Computed values

r2SCAN meta-GGA gives Y2Au7Al12 (P-3) a reflectivity (450 nm) of 58 %, a reflectivity (550 nm) of 59 %, a reflectivity (633 nm) of 61 % and a reflectivity (650 nm) of 61 %.
r2SCAN meta-GGA gives PdAgZn2 (Fm-3m) a reflectivity (450 nm) of 39 %, a reflectivity (550 nm) of 92 %, a reflectivity (633 nm) of 95 % and a reflectivity (650 nm) of 96 %.